1. VMo2TaS8 (Imm2, #44): r²SCAN+rVV10 N(E) within ~0.4 eV of EF 0.155 states/eV per atom, spin polarization near the Fermi level -45.47 %, maximum spin magnetic moment on a single atom 1.228 μ_B
2. Bi3PS3 (P21/m), (010) surface, 6.1 Å film: PBEsol surface energy per unit area 0.64 J/m^2
3. MgAuCu2 (P4/mmm, #123), N(i) (q = 0) defect, 32-site supercell: PBEsol N(E) within ~0.4 eV of EF 0.318 states/eV per atom
4. InAl3As3Sb (R3m, #160), As(i) (q = 0) defect, pure-element reservoirs, 32-atom supercell: optPBE-vdW E_f 2.83 eV